Simulation summary

We ran r2SCAN+D3(BJ)-ATM on a 2D sheet of Hf2TiSe2Te4 and found that its workfunction is 5.06 eV.

When the (101) surface plane of tetragonal intermetallic Mg3Au2In in P4/mmm, no. 123 (9.5 Å thick) is calculated with r2SCAN+D4, the workfunction is 3.88 eV.

When the (10-11) surface plane of rhombohedral intermetallic Nb2W5 in R-3m, no. 166 (7.6 Å thick) is calculated with HSE06, the workfunction is 3.95 eV.

When the (100) surface of Ba3Sr2Pd in Immm (8.7 Å film) is calculated with r2SCAN, the workfunction is 2.44 eV.

We ran r2SCAN on a (100) surface slab of intermetallic Ca2Au2Al (slab thickness of about 15 Å, indexed in the ordered cell, Au atoms nearest the surface replaced with Cu) and found that its workfunction is 2.60 eV.

When a (100) surface slab of intermetallic ZrTiAg (thickness of about 9 Å, with substitution of the outermost Ag by Cu) is calculated with r2SCAN (remark: doubtful), the workfunction is 3.61 eV.

When the (100) surface plane of orthorhombic intermetallic Pd3Ag4 in Immm, no. 71 (5.6 Å thick) is calculated with WC, the workfunction is 4.52 eV.

When the (110) surface plane of tetragonal GaGe2Sb in I-42d, no. 122 (10.4 Å thick) is calculated with r2SCAN+SOC, the workfunction is 4.50 eV.

When the (100) surface plane of tetragonal intermetallic FeCoPt in I4mm, no. 107 (4.0 Å thick) is calculated with PBEsol, the workfunction is 4.65 eV.

We ran HSE06 on the (0001) surface plane of trigonal intermetallic Ni2InGa2 in P-3m1, no. 164 (9.7 Å thick) and found that its workfunction is 4.55 eV.

When the (110) surface plane of tetragonal intermetallic WIr2Ga in P4/mmm, no. 123 (6.0 Å thick) is calculated with PBEsol, the workfunction is 4.92 eV.

When the (001) surface plane of monoclinic Au3Sn2Ge2 (gold tin germanide) in C2/m, no. 12 (12.5 Å thick) is calculated with PBEsol, the workfunction is 4.56 eV.